First-principles data

formula & symmetry & system & functional & remark & result \\
\hline
amorphous InGaZnO4 & - & In atom (bonded to 6 O; 2.91 Å from the defect) at interstitial H (charge +1; as a hydroxyl; nearest metals Zn at 2.2 Å, Ga at 2.4 Å, In at 2.7 Å, Ga at 2.8 Å and In at 2.9 Å) & r²SCAN & such values missed their lab check, which had only other elements; a learned potential made the glass & ¹¹⁵In NMR quadrupolar coupling parameter C_Q 152 MHz; asymmetry ηQ of the quadrupole coupling tensor 0.71 \\
[La(HPO4)(H2O)8]⁺(aq) & - & capped square antiprismatic, singlet, ligand bound by 1 phosphoryl O, protonated at phosphoryl O; ligand, in any protonation state: phosphate & B3LYP-D4/C-PCM with no outer waters & - & bond length r(O-H) at the H bearing the most positive charge 0.970 Å; zero-point energy 575.9 kJ/mol; coordination number of the La center 9 \\
AlN(0001) with 75% NH2 and 25% NH3 on the top-layer Al sites & - & C atom (bonded to 3 H and Al; one of 3 alike) of intact adsorbed AlMe3, adsorbed at an areal density of 1.00/nm² & r2SCAN+rVV10 & the slab has an unscreened polarization field & min. C-H bond distance 1.09 Å; maximum C–H bond length 1.10 Å; length of the C–Al bond 1.99 Å; height above the topmost non-hydrogen atom of the adsorbate-free surface 2.8 Å \\
α-cristobalite SiO2(101) with 4.9 single silanols per nm² & - & reaction O-H* + RuCp2 → O-Ru(C5H5)* + CpH (first ligand exchange), 1.63 nm² cell & RPBE//r2SCAN+rVV10 & r2SCAN+rVV10 missed its lab check on barriers & Ea from the adsorbed state 1.87 eV; relative energy of the transition state (zero = separated reactants) 2.07 eV; reverse reaction barrier relative to the adsorbed product state 0.50 eV; overall reaction barrier, maximum energy rise from any state to a subsequent state, including product desorption 2.17 eV \\
amorphous In-Ga-Zn oxide (In:Ga:Zn = 1:3:2) & - & Ga atom (neighbours O at 1.84, 1.84 and 1.84 Å; H at 1.64 Å; nearest metal Zn at 2.97 Å; 1.64 Å from the defect) at an O vacancy holding two H (charge 0; as two H on metals; the missing O was bonded to 2 In, 1 Ga and 1 Zn; nearest metals In at 1.6 Å, Ga at 1.8 Å, Zn at 2.7 Å, In at 3.3 Å and Ga at 3.8 Å) & LAK on r2SCAN geometries & such values missed their lab check; a learned potential made the glass; the structure isn't a minimum in HSE06; includes a lasting rearrangement of the glass & ⁷¹Ga C_Q 12.5 MHz; asymmetry ηQ of the quadrupole coupling tensor 0.31 \\
gas-phase reaction AlMe2(CH2SiMe3) → AlMe2 + CH2SiMe3 & - & - & ωB97M-V//PBE0-D3(BJ) & not checked against measurements & bond dissociation energy at 298 K (as an enthalpy) 364.1 kJ/mol; reaction free energy at 298 K and 1 bar 308 kJ/mol; reaction free energy at 500 K and 1 bar 268 kJ/mol; reaction free energy at 700 K and 1 bar 229 kJ/mol \\
H/GaN(0001), with the reaction site excluded from the H coverage & - & reaction SiH2(g) + NH2* → NH(SiH3)* (insertion in a surface bond) at a surface Ga atom, θ(H) = 3/4, H adsorbed on a neighbouring Ga atom, in-plane cell area 1.05 nm² & ωB97M-V//r2SCAN+rVV10 & not checked against measurements; a higher saddle may lie on the way; a structure isn't fully relaxed; the surface rearranged as it relaxed & relative energy of the transition state (zero = separated reactants) -0.26 eV \\
transition state of the gas-phase reaction Ru(C2H5)Cp(CO) + SiH(OSiH3)3 → RuH(Si(OSiH3)3)(C2H5)Cp(CO) & - & singlet path; second reactant: a molecular model of a hydride; surface modeled: silica & ωB97X-D3(BJ) & - & magnitude of the imaginary vibrational frequency 181 1/cm; q_Hirshfeld (first reactant fragment) 0.06 e \\
gaseous SeBr3 & - & name: selenium tribromide & binary-encounter-Bethe (BEB) theory on Hartree-Fock orbitals with an ωB97M-V threshold & not checked against measurements & total cross section for ionization by electron impact at 10 eV 0.110 Å²; total cross section for ionization by electron impact at 12 eV 0.696 Å²; total cross section for ionization by electron impact at 15 eV 3.09 Å²; total cross section for ionization by electron impact at 20 eV 7.20 Å²; total cross section for ionization by electron impact at 30 eV 11.9 Å²; total cross section for ionization by electron impact at 50 eV 15.2 Å² \\
tungsten & Im-3m & Nb substituting for W at a ⟨100⟩ edge dislocation, slip vector ⟨100⟩ on (011), line sense along ⟨011⟩, one defect per 8.9 Å of dislocation length & PBEsol & the same calculation in r2SCAN missed its lab check & defect–dislocation binding energy, positive for attraction 0.49 eV \\
gaseous Mo(CO)(PF3) & - & name: carbonyl(trifluorophosphine)molybdenum & B2GP-PLYP-D3(BJ)//ωB97X-D3(BJ) & not checked against measurements & anion VDE 1.81 eV \\
adlayer of atomic Mo on Mo/N-terminated β-Mo2N(001) & - & 1.08 nm² surface supercell & rev-vdW-DF2 & the surface itself rearranges; lies above a mixture of thinner and denser layers in rev-vdW-DF2 & work function at a coverage of 7.4 per nm² 4.52 eV; mean Bader partial charge summed over each adsorbate, at 7.4 adsorbates per square nanometer 0.11 e \\
w-Al0.75Sc0.25N with Mg at 12.5% of the metal sites and charge-balancing vacancies at 4.17% of the N sites & - & stress-free, Al30Sc12Mg6N46 SQS supercell, one configuration & r2SCAN+rVV10 & - & average Bader charge of Al 2.49 e; average Bader charge of Mg 1.68 e; average Bader charge of Sc 1.88 e; average Bader charge of N -2.33 e \\
protonolysis channel of the gas-phase IrF6 + CH3CH(CH3)OH reaction leading to Ir(CH3CH(CH3)O)F5 + HF & - & - & PBE0-D3(BJ)//ωB97X-D3(BJ) & the same calculation in ωB97M-V missed its lab check on transition metals' reaction enthalpies; strong spin-orbit coupling is left out & reaction enthalpy ΔHr (298 K) -69.4 kJ/mol \\
trigonal yttrium oxyfluoride & - & Ru_Y center & DD-RSH-CAM & less sure for a partly filled d or f shell; the host's gap may be too wide & (0/-) charge transition level above the VBM 4.73 eV; (0/-) charge transition level below the CBM 3.79 eV; (-/2-) charge transition level above the VBM 5.92 eV; (-/2-) charge transition level below the CBM 2.60 eV; (2-/3-) charge transition level above the VBM 6.88 eV; (2-/3-) charge transition level below the CBM 1.64 eV \\
[MoOF4(H2O)] in water & - & distorted octahedral structure, 2S + 1 = 1 & ωB97M-V/SMD//B3LYP-D4 with no outer waters & - & minimum molybdenum–fluorine Wiberg bond index 0.70; maximum Mo–F Wiberg bond index 0.71; Mo–O(oxo) Wiberg bond order 2.00; molybdenum–water Wiberg bond order (WBO) 0.18 \\
SiMe2(NMe2)2 adsorbed on bare RuAl(110) & - & coverage 1.00 per nm², intact & rev-vdW-DF2 & the same calculation in r2SCAN+rVV10 missed its lab check & binding energy to the surface (negative if bound) -1.37 eV \\
bare monoclinic ZrO2(-111) & - & Cl atom (bonded to 2 Zr of the surface) of reacted Cl2 (split into Cl (on O) and Cl (on Zr)), coverage 0.75 per nm² & r2SCAN ΔSCF on r2SCAN+rVV10 geometries & not checked against measurements; other products may be lower & Cl 2p3/2 CLS vs. Cl-bonded Cl in gas-phase Cl2 -4.69 eV; initial-state Cl 2p3/2 CLS vs Cl bonded to Cl in Cl2(g) -2.50 eV; final-state relaxation contribution to the Cl 2p3/2 chemical shift referenced to Cl bonded to Cl in the free Cl2 molecule -2.19 eV \\
N occupying the oxygen site in amorphous 2:2:1 In-Ga-Zn oxide & - & - & HSE06 (relaxed in HSE06) & a learned potential made the glass; not checked against measurements, and a related check on crystals missed & transition energy E(+1/-1), standard deviation over sites 0.19 eV; transition energy E(+1/0), standard deviation over sites 0.36 eV; transition energy E(0/-1), standard deviation over sites 0.33 eV; standard deviation over sites of the (+1/-1) transition level above the valence band maximum 0.22 eV; standard deviation over sites of the (+1/0) transition level above the valence band maximum 0.37 eV; standard deviation over sites of the (0/-1) transition level above the valence band maximum 0.37 eV \\
gaseous SeO(OH) & - & name: hydroxooxoselenium & ωB97M-V//ωB97X-D3(BJ) & - & Se 4p character of the added electron's orbital in the geometry-optimised anion 50 %; O 2p character of the added electron's orbital in the geometry-optimised anion 46 %; root-mean-square radius of the excess electron's orbital at the optimized anion geometry 1.6 Å \\
Pb & Fm-3m & r2SCAN structure & r²SCAN & - & G/A (ballistic) across (001) 0.961 ×10¹⁵ S/m²; G/A (ballistic) across (110) 0.870 ×10¹⁵ S/m²; G/A (ballistic) across (111) 0.918 ×10¹⁵ S/m² \\
Pca2₁ Hf0.5Zr0.5O2 with Sc on 3.12% and Ta on 3.12% of the cation sites & - & σ = 0, Hf15Zr15ScTaO64 SQS (one configuration), monodomain, direction 1 = longest axis, direction 3 = +P defined from the fluorite structure & HSE06 & not checked against measurements & e33 piezoelectric coefficient -1.36 C/m2; e31 piezoelectric coefficient -2.05 C/m2; e32 piezoelectric coefficient -1.60 C/m2; e15 piezoelectric coefficient -0.34 C/m2; e24 piezoelectric coefficient 0.58 C/m2 \\
aqueous Si-N acid hydrolysis of Si(NH2)2F-NHSiH3 (SiN cluster model) with H3O⁺ & - & explicit solvation by 2 further H2O, 1 mol dm⁻³ etchant, by an associative mechanism & DLPNO-CCSD(T)/CBS//B3LYP-D4 plus ωB97M-V/SMD solvation & this method missed its lab check & ΔG(separated reactants → adduct IM3) at 25 °C -60.9 kJ/mol; fourth transition-state free energy with respect to infinitely separated reactants (2 hydrogen transfers, 25 °C) -31.5 kJ/mol; ΔG(separated reactants → adduct Int4) at 25 °C -107.4 kJ/mol; Gibbs free energy at 25 °C of the fifth transition structure (breaking Si–N bond) referenced to the infinitely separated reactants -90.2 kJ/mol; Gibbs free energy of the product complex relative to the separated reactants at 25 °C -123.5 kJ/mol \\
H⁺ attached to O at the 180° (100) DW in polar o-phase ZrO2 (Pca2_1) & - & with the tetragonal pattern reversed and the polar layers in register, charge +1, defect at (0.25, 0.25, 0.25) of the non-polar parent's cell, 4-fold O site, one defect per 51 Å² of wall, wall moving with oxygen crossing the cation plane & HSE06 on r2SCAN+rVV10 geometries & not checked against measurements & total barrier to moving the same area of domain wall with no defect present 0.079 eV \\
an isolated pair of neutral N and Pb atoms & - & lowest electronic state found, head-on collision, by centre-of-mass energy & scalar-relativistic CCSD(T) & not checked against measurements & apsis of the collision at 1000 eV 0.4874 Å; apsis of the collision at 3000 eV 0.325 Å \\
Lu-substituted polar orthorhombic ZrO2 with Lu on 12.5% of cation sites and 3.12% of the O sites vacant to compensate it & - & σ = 0, Zr28Lu4O62 SQS (one configuration), monodomain, direction 1 = longest axis, direction 3 = +P defined from the fluorite structure & HSE06 & not checked against measurements; the polar phase is strongly distorted; uncertain, as one strain is very soft & piezo coefficient d31 0.4 pm/V; piezo coefficient d32 -3.3 pm/V; piezo coefficient d15 -1.3 pm/V; piezo coefficient d24 16.6 pm/V \\
an adlayer of CN on Al/Ir-terminated IrAl(110) & - & 1.02 nm² cell & optB88-vdW//rev-vdW-DF2 & not checked against measurements & average formation energy per adsorbate at a coverage of 1.0 nm⁻², relative to gas-phase CH4, NH3 and H2 2.06 eV; average formation energy per adsorbate at a coverage of 2.0 nm⁻², relative to gas-phase CH4, NH3 and H2 2.06 eV; average formation energy per adsorbate at a coverage of 2.9 nm⁻², relative to gas-phase CH4, NH3 and H2 2.02 eV; average formation energy per adsorbate at a coverage of 3.9 nm⁻², relative to gas-phase CH4, NH3 and H2 2.02 eV; average formation energy per adsorbate at a coverage of 5.9 nm⁻², relative to gas-phase CH4, NH3 and H2 2.09 eV; average formation energy per adsorbate at a coverage of 6.8 nm⁻², relative to gas-phase CH4, NH3 and H2 2.17 eV \\
zinc blende Al0.83Sc0.17N with Ga on 50% of the cation sites & - & stress-free, one quasi-random Ga24Al16Sc8N48 cell & r²SCAN & - & cell parameter a 4.518 Å \\
amorphous Si3N4 with 4.3 NH2 and 4.3 NH per 100 Å² of surface & - & reaction N-H* + Ru(tmm)(CO)3 → N-Ru(CO)3(tmm·H)* (Ru(tmm)(CO)3 = tricarbonyl(trimethylenemethane)ruthenium) at a full inhibitor layer of butylamine (bound by BuNH2 → C4H11N*; 1.7 per nm²), less one molecule per cell,, 1.16 nm² surface unit cell & HSE06-D3(BJ)//r2SCAN+rVV10 & not checked against measurements; a lower path may exist; from a constrained structure, not a true saddle; its edge-sharing tetrahedra may be unusually reactive; one patch of a glass that a learned potential made; the slab has a lower form; the true top may be higher & ΔETS (vs. separated reactants) 0.30 eV; activation barrier relative to the adsorbed state 1.11 eV; ΔETS, inhibited minus uninhibited surface, each at its best site -0.05 eV \\
Mg and Si co-doped wurtzite AlN (16.7% and 16.7% of cation sites, respectively) & - & (0001) film, equibiaxial strain -2%, one SQS realization, cell contents Al32Mg8Si8N48 & PBEsol & not checked against measurements & low-frequency dielectric constant for E ⊥ c, clamped cell 8.30; static dielectric constant along c at fixed strain 9.71 \\
single hydrogen atom on the (110) face of copper & - & - & PBEsol & not checked against measurements & adsorption energy referenced to the isolated gas-phase atom (negative if bound) -2.637 eV \\
amorphous indium gallium zinc oxide with an atomic ratio of In:Ga:Zn = 2:1:2 & - & random atom, defect-free & HSE06 ΔSCF on r2SCAN geometries & not checked against measurements; a learned potential made the glass & Ga 2p ⟨ΔEb⟩ over 8 sites (zero at the mean Ga binding energy of the film without defects) -0.05 eV; Eb(Ga 2p, lowest of 8 sites) − Eb(Ga 2p, defect-free film mean) -0.30 eV; highest Ga 2p core-level shift among 8 sites, relative to the mean Ga 2p binding energy of the defect-free film 0.30 eV; Ga 2p binding energy shift scatter (1σ, 8 sites) 0.20 eV; In 3d ⟨ΔEb⟩ over 8 sites (zero at the mean In binding energy of the film without defects) -0.05 eV; Eb(In 3d, lowest of 8 sites) − Eb(In 3d, defect-free film mean) -0.40 eV \\